Q: What does r²SCAN give for a neutral Rh-site vacancy in hexagonal V₂RhC [P6₃/mmc, #194] (periodic cell with 32 atoms)?
A: The N(E) within ~0.4 eV of E_F is 0.741 states/eV per atom.